First-principles data

According to HSE06, as a correction to r²SCAN+rVV10, the (001) surface of Al3AsTe3 [Cm] (remark: from the mean of two faces 0.4 eV apart) has a HSE06-calculated ionization energy (IE) of 5.28 eV and an electron affinity χ of the lowest-energy surface calculated with HSE06 of 4.08 eV.
According to r²SCAN, Cu at an interstitial site in Al4Si [No. 87] has a volume change on inserting one Cu atom of 27.8 Å3 and a difference in total cell magnetic moment (with minus without one interstitial Cu atom) of 0.00 μB.